Simulation summary

Compound; Symmetry; Method; Result
Y8FeIn3; P6_3mc; r²SCAN; "mean Bader basin volume (Y) 20.2 Å³; mean Bader basin volume (Fe) 37.9 Å³; mean Bader basin volume (In) 44.5 Å³"
Ba3NbV2O9; Cm; r2SCAN+U; "mean Bader basin volume (Ba) 20.4 Å³; mean Bader basin volume (Nb) 8.9 Å³; mean Bader basin volume (V) 7.5 Å³; mean Bader basin volume (O) 12.2 Å³"
W2Mn3Si; P63/mmc; r²SCAN; "mean Bader basin volume (W) 15.7 Å³; mean Bader basin volume (Mn) 10.6 Å³; mean Bader basin volume (Si) 12.9 Å³"
Mg2V3O8; P63mc; r2SCAN+U; "mean Bader basin volume (Mg) 4.9 Å³; mean Bader basin volume (V) 6.9 Å³; mean Bader basin volume (O) 13.3 Å³"
FePtO2; R-3m; r2SCAN+U; "mean Bader basin volume (Fe) 7.3 Å³; mean Bader basin volume (Pt) 18.0 Å³; mean Bader basin volume (O) 10.6 Å³"
Ag4Al; P2_13; r²SCAN; "mean Bader basin volume (Ag) 18.6 Å³; mean Bader basin volume (Al) 9.9 Å³"
C6H14S2Te; P-1; r2SCAN+rVV10; "mean Bader basin volume (C) 9.2 Å³; mean Bader basin volume (H) 7.0 Å³; mean Bader basin volume (Te) 35.1 Å³; mean Bader basin volume (S) 26.8 Å³"
YFe2As2; I4/mmm; r²SCAN; "mean Bader basin volume (Y) 15.9 Å³; mean Bader basin volume (Fe) 12.6 Å³; mean Bader basin volume (As) 23.4 Å³"
Be2GeO4; R-3; r²SCAN; "mean Bader basin volume (Be) 1.4 Å³; mean Bader basin volume (Ge) 7.4 Å³; mean Bader basin volume (O) 13.9 Å³"
Li2AlVO4; P-1; r2SCAN+U; "mean Bader basin volume (Li) 2.9 Å³; mean Bader basin volume (Al) 3.2 Å³; mean Bader basin volume (V) 7.6 Å³; mean Bader basin volume (O) 12.9 Å³"
C6H10Cl2N4; P2_1/c; r2SCAN+rVV10; "mean Bader basin volume (C) 8.6 Å³; mean Bader basin volume (H) 3.1 Å³; mean Bader basin volume (N) 16.0 Å³; mean Bader basin volume (Cl) 32.9 Å³"
monoclinic Gd2O3; C2/m; r²SCAN; "mean Bader basin volume (Gd) 14.6 Å³; mean Bader basin volume (O) 14.3 Å³"
TlPO3; P21/c; r²SCAN; "mean Bader basin volume (Tl) 30.0 Å³; mean Bader basin volume (P) 2.9 Å³; mean Bader basin volume (O) 16.3 Å³"
Ca4BiAsN; Cmcm; r2SCAN+rVV10; "mean Bader basin volume (Ca) 14.4 Å³; mean Bader basin volume (Bi) 51.9 Å³; mean Bader basin volume (As) 46.2 Å³; mean Bader basin volume (N) 18.4 Å³"
GaZrS; P4/nmm; r²SCAN; "mean Bader basin volume (Ga) 18.7 Å³; mean Bader basin volume (Zr) 13.8 Å³; mean Bader basin volume (S) 21.3 Å³"
β-tungsten oxide (W10O29); -; r2SCAN+U; "mean Bader basin volume (W) 8.9 Å³; mean Bader basin volume (O) 14.8 Å³"